DFT results

[DFT-r2SCAN] barium palladium phosphide (BaPd2P4) in I4/mmm, tetragonal, (100) face, thickness t = 13.6 Å: density of states within about 0.2 eV of the Fermi energy = 0.180 states/eV per atom
[optPBE-vdW] Zr-Pd-Ga compound ZrPd5Ga in P4/mmm, tetragonal, neutral missing Pd atom (12-fold site), 28-atom cell, chemical potentials of the pure elements: formation energy E_f = 2.0 eV
[r2SCAN+D3(BJ)+SOC] molybdenum diphosphide (MoP2) in Cmc2_1, orthorhombic: density of states within about 0.4 eV of the Fermi energy = 0.161 states/eV per atom
[DFT-PBEsol] K2HfTeO6 in Fm-3m, neutral Hf vacancy, 40-atom cell (remark: doubtful: the moment doesn't fit the electron count, so bands are partly filled on this k-mesh): calculated largest E_g near the Fermi energy = 2.275 eV, calculated HOMO-LUMO gap = 0.000 eV